DFT results

| Compound | Symmetry | System | Method | Remark | Result |
|---|---|---|---|---|---|
| am-SiO2 with a surface OH concentration of 4.1 per nm² | - | Mo atom (bonded to 5 Cl, and to O of the surface) of intact adsorbed MoCl5, coverage 0.69 per nm² | r2SCAN ΔSCF on r2SCAN+rVV10 geometries | not checked against measurements; one small patch, and a learned potential made the glass; the surface is metastable, as it has a lower form; about the mean of a spin-split line; less sure for a transition metal in a compound | core-level Mo 3d5/2 binding-energy shift relative to Mo bonded to 6 C in gaseous hexacarbonylmolybdenum 3.66 eV; initial-state part of the Mo 3d5/2 shift (relative to Mo bonded to 6 C in gaseous hexacarbonylmolybdenum) 4.31 eV; final-state (screening) part of the Mo 3d5/2 shift (relative to Mo bonded to 6 C in gaseous hexacarbonylmolybdenum) -0.65 eV |
| a single Ti adatom on Cu(110) under 1.5% of biaxial tension | - | - | transition-state theory on RPBE with r2SCAN+rVV10's prefactor | not checked against measurements; the adatom is metastable, as it's lower once it enters or rearranges the surface | Γ_hop per path in the second easiest direction at 25 °C 2.9e-12 s⁻¹; Γ_hop per path in the second easiest direction at 100 °C 2.1e-07 s⁻¹; Γ_hop per path in the second easiest direction at 250 °C 0.070 s⁻¹; Γ_hop per path in the second easiest direction at 400 °C 81 s⁻¹ |
| Ni3Si | Pm-3m | Sc migration by the vacancy mechanism, starting from Sc on Ni's site and a vacancy of Ni, whose lowest pair has Sc moved to Si's site | PBEsol on r2SCAN geometries | not checked against measurements; the host rearranges differently round the pair and the lone vacancy | solute–vacancy binding energy (positive = attractive) 0.60 eV |
| α-Al2O3 | - | Pb_Al, charge 0, spin 1/2, about C3 symmetry, nucleus: Pb with 6 O at 2.10 to 2.33 Å, part of the defect and with the most spin | DD-PBE0 on HSE06 geometries | the isotropic part lacks core polarization | isotropic ²⁰⁷Pb hyperfine coupling a 43571 MHz; b for ²⁰⁷Pb (A∥ = a + 2b) 48.1 MHz |